First-principles data

H at an asymmetric GB (Σ75, misorientation angle 52.2°, planes (3 $\bar{4}$ 0)/(2 $\bar{1}$1 10)) in Mo (bcc), lowest-energy configuration found, 2.69 solute atoms/nm² by PBEsol + Landauer transport (remark: the same calculation in r2SCAN missed its lab check on pure metals' clean boundaries) → solute contribution to the specific grain boundary resistance 0.025 fΩ m², specific resistance 0.931 fΩ m², R̄ (incident from (3 $\bar{4}$ 0) grain) 53.4 %, R̄ (incident from (2 $\bar{1}$1 10) grain) 52.7 %, G/A (Landauer) 0.5703 ×10¹⁵ S/m²